HSE06 ΔSCF on r2SCAN geometries run on Si, antimony-carbon pair (Sb_Si–C_i), charge -1, atom: C with 3 Si at 1.77 to 1.79 Å, part of the defect (remark: such values missed their lab check; one k-point can split like atoms by about 0.3 eV) finished: C 1s core-level shift with respect to C_Si in the 0 charge state = -3.11 eV
RPBE ΔSCF on r2SCAN+rVV10 geometries run on bare Mo(110) slab, C atom (bonded to 2 N, and to 3 Mo of the surface) of intact adsorbed 1,3-dimethylimidazol-2-ylidene, adsorbed at an areal density of 0.89/nm² (remark: not checked against measurements) finished: core-level C 1s binding-energy shift (relative to C bonded to 2 N in gaseous IMe, after adding the adsorbate-free surface's work function) = -0.66 eV
PBEsol ΔSCF on r2SCAN+rVV10 geometries run on (101)-oriented α-cristobalite SiO2 with a single-silanol surface concentration of 4.9 × 10¹⁴ cm⁻², C atom (in a molecule with no bond to the surface; bonded to 3 C and Hf; one of 2 alike) of intact adsorbed Hf(MeCp)2Me(OMe), adsorbed at an areal density of 0.61/nm² (remark: not checked against measurements) finished: core-level C 1s binding-energy shift (relative to C bonded to 3 C and Hf in gaseous Hf(MeCp)2Me(OMe)) = 0.08 eV
PBEsol ΔSCF on r2SCAN+rVV10 geometries run on (-111)-oriented monoclinic HfO2 after surface hydroxylation (2.3 × 10¹⁴ terminal and 2.3 × 10¹⁴ bridging OH groups/cm²), C atom (bonded to H, 2 C and Hf; one of 5 alike) of intact adsorbed HfCp(NMe2)3, adsorbed at an areal density of 0.76/nm² (remark: not checked against measurements) finished: carbon 1s core-electron binding energy shift (ΔCEBE) relative to C bonded to H, 2 C and Hf in tris(dimethylamino)cyclopentadienyl hafnium vapor = 0.04 eV
r2SCAN ΔSCF on r2SCAN+rVV10 geometries run on bare (010) surface of NiSi (space group Pnma, b < a and b < c), C atom (bonded to 2 H, N and C; one of 2 alike) of intact adsorbed HNEt2, adsorbed at an areal density of 0.89/nm² (remark: not checked against measurements; the thin slab distorts; the surface is metastable, as it has a lower form) finished: core-level C 1s binding-energy shift (relative to C bonded to 2 H, N and C in gaseous HNEt2, after adding the adsorbate-free surface's work function) = -0.23 eV, initial-state part of the C 1s shift (relative to C bonded to 2 H, N and C in gaseous HNEt2, after adding the adsorbate-free surface's work function) = 2.00 eV, final-state (screening) part of the C 1s shift (relative to C bonded to 2 H, N and C in gaseous HNEt2, after adding the adsorbate-free surface's work function) = -2.23 eV
HSE06 ΔSCF run on atomistic model 4 of SiO2 on the basal planes of 4H-SiC, C atom (bonded to 3 Si at 1.79 to 1.80 Å; 2.0 Å from the defect's centre; 3.1 Å into the 4H-SiC from the interface at the C face (000-1) of 4H-SiC) at a Si vacancy (charge -2; spin moment 2 μB; 3.9 Å into the 4H-SiC from the interface at the C face (000-1) of 4H-SiC) in a stack (remark: atoms' shifts narrowly missed their lab check; one small model of the interface; the mean of any spin-split line) finished: XPS binding-energy shift of C 1s from the same atom's defect-free value = -2.66 eV
r2SCAN ΔSCF on r2SCAN+rVV10 geometries run on bare β-Si3N4(0001), C atom (in C3H8Si; bonded to 2 H and Si, and to Si of the surface) of reacted SiMe3Cl (split into C3H8Si (on N and Si), H (on N) and Cl (on Si)), coverage 0.67 per nm² (remark: not checked against measurements; the surface is metastable, as it has a lower form; other products may be lower) finished: C 1s CLS (ref.: C bonded to 3 H and 1 Si in gas-phase TMSCl) = -1.33 eV, initial-state part of the C 1s shift (relative to C bonded to 3 H and Si in gaseous SiMe3Cl) = 0.30 eV, final-state (screening) part of the C 1s shift (relative to C bonded to 3 H and Si in gaseous SiMe3Cl) = -1.63 eV
PBEsol ΔSCF on r2SCAN geometries run on diamond (C), carbon-carbon pair (C_i–C_i), charge 0, atom: C with 4 C at 1.56 to 1.62 Å, 2.4 Å from the defect (remark: such values missed their lab check) finished: binding-energy shift of the C 1s photoemission peak from its position in the defect-free material = 0.21 eV
HSE06 ΔSCF on r2SCAN geometries run on 4H-SiC, niobium incorporated on the silicon sublattice, 4H polytype, charge +1, on the Si site with 4 C at 1.88 to 1.89 Å, atom: C with 4 Si at 1.90 to 1.93 Å, 3.0 Å from the defect (remark: such values missed their lab check) finished: C 1s BE shift referenced to the same crystallographic site in the pristine host = 0.60 eV, ΔE_B(C 1s) relative to the perfect-crystal C site average = 0.63 eV
PBEsol ΔSCF on r2SCAN+rVV10 geometries run on pristine GaN (10-10) facet, C atom (bonded to 3 H and C) of intact adsorbed acetic acid, adsorbed at an areal density of 1.01/nm² (remark: not checked against measurements; at best metastable, as a reacted form is lower) finished: C 1s binding energy minus that of C bonded to 3 H and C in gaseous AcOH = -2.62 eV
RPBE ΔSCF on r2SCAN+rVV10 geometries run on bare Rh(111) slab, C atom (bonded to H, O and 2 C) of intact adsorbed AlMe2(OiPr), adsorbed at an areal density of 1.01/nm² (remark: not checked against measurements; partly dissociated, with a bond stretched by over 18%; at best metastable, as a reacted form is lower) finished: core-level C 1s binding-energy shift (relative to C bonded to H, O and 2 C in gaseous AlMe2(OiPr), after adding the adsorbate-free surface's work function) = -0.93 eV
HSE06 ΔSCF on r2SCAN+rVV10 geometries run on clean (0001)-oriented α-Al2O3 surface, C atom (in C4H10AlO; bonded to 3 H and Al, and to Al of the surface) of reacted AlMe2(OiPr) (split into C4H10AlO (on Al and O) and CH3 (on Al)), adsorbed at an areal density of 0.73/nm² (remark: not checked against measurements; other products may be lower) finished: ΔBE(C 1s) vs. C bonded to 3 H and Al in AlMe2(OiPr)(g) = 0.14 eV
HSE06 ΔSCF on r2SCAN+rVV10 geometries run on Si0.5Ge0.5(100) with Si–OH and Ge–H on every dimer, alternating sides along the dimer row, C atom (in C3H9Si; bonded to 3 H and Si; one of 3 alike) of the adsorbed product of the step O-H* + SiMe3(NMe2) → O-SiMe3* + HNMe2, adsorbed at an areal density of 0.82/nm² (remark: not checked against measurements; one random arrangement of the alloy; the product may have lower forms) finished: C 1s BE shift referenced to C attached to 3 H and one Si in TMSDMA vapor = -0.99 eV
r2SCAN ΔSCF on r2SCAN+rVV10 geometries run on Ir(111) with one fcc-bound O atom per four top-layer Ir atoms (2×2 periodicity), C atom (bonded to 3 C and Ru; one of 2 alike) of intact adsorbed Ru(EtCp)2, adsorbed at an areal density of 0.98/nm² (remark: not checked against measurements; partly dissociated, with a bond stretched by over 18%; the hole is probably overscreened in this small cell) finished: core-level C 1s binding-energy shift (relative to C bonded to 3 C and Ru in gaseous Ru(EtCp)2, after adding the adsorbate-free surface's work function) = 0.72 eV, final-state (screening) part of the C 1s shift (relative to C bonded to 3 C and Ru in gaseous Ru(EtCp)2, after adding the adsorbate-free surface's work function) = -1.41 eV
r2SCAN ΔSCF on r2SCAN+rVV10 geometries run on hydroxylated (001) face of anatase-phase TiO2 bearing 4.7 terminal OH groups per square nanometer, C atom (in C9H21O3Ti; bonded to H, O and 2 C; one of 3 alike) of the adsorbed product of the step O-H* + Ti(OiPr)4 → O-Ti(OiPr)3* + iPrOH, adsorbed at an areal density of 0.78/nm² (remark: not checked against measurements; the real surface's full reconstruction is left out; the product may have lower forms) finished: core-level C 1s binding-energy shift (relative to C bonded to H, O and 2 C in gaseous Ti(OiPr)4) = -0.58 eV, initial-state part of the C 1s shift (relative to C bonded to H, O and 2 C in gaseous Ti(OiPr)4) = 0.44 eV, final-state (screening) part of the C 1s shift (relative to C bonded to H, O and 2 C in gaseous Ti(OiPr)4) = -1.02 eV
RPBE ΔSCF on r2SCAN+rVV10 geometries run on bare Ru(0001) slab, C atom (in C6H5S; bonded to H and 2 C) of reacted PhSH (split into C6H5S (on Ru) and H (on Ru)), adsorbed at an areal density of 0.99/nm² (remark: not checked against measurements; other products may be lower) finished: core-level C 1s binding-energy shift (relative to C bonded to H and 2 C in gaseous PhSH, 1.39 and 1.40 Å from its heavy neighbours, after adding the adsorbate-free surface's work function) = -0.83 eV
PBEsol ΔSCF on r2SCAN+rVV10 geometries run on pristine TiN (100) facet, C atom (bonded to 2 H, O and C) of intact adsorbed EtOH, adsorbed at an areal density of 0.86/nm² (remark: not checked against measurements; the hole is probably overscreened in this small cell) finished: core-level C 1s binding-energy shift (relative to C bonded to 2 H, O and C in gaseous EtOH, after adding the adsorbate-free surface's work function) = -1.72 eV
RPBE ΔSCF on r2SCAN+rVV10 geometries run on bare Al(111) slab, C atom (in CO; bonded to O, and to Al of the surface) of the adsorbed product of the step Ru(dmbd)(CO)3 → Ru(dmbd)(CO)2* + CO* (dmbd = 2,3-dimethylbutadiene), adsorbed at an areal density of 0.91/nm² (remark: not checked against measurements; the product may have lower forms) finished: C 1s XPS chemical shift vs. C bonded to O and Ru in the free Ru(dmbd)(CO)3 molecule, corrected by adding the bare surface's work function = -3.21 eV
PBEsol ΔSCF on r2SCAN+rVV10 geometries run on clean cubic TaN(100) in a distorted geometry, C atom (in CF2; bonded to 2 F, and to Ta of the surface) of reacted CF4 (split into CF2 (on Ta) and 2 × F (on Ta)), adsorbed at an areal density of 0.65/nm² (remark: not checked against measurements; the thin slab distorts; the surface is metastable, as it has a lower form; the slab is probably too thin, so it may be 0.4 eV off; other products may be lower) finished: ΔE_B(C 1s) relative to C bound to 4 F in CF4(g), with the adsorbate-free work function φ added to the Fermi-referenced E_B = -11.63 eV